We ran r²SCAN on MoCr2Si6 (space group C222) and found that its volume is 12.2 Å³/atom.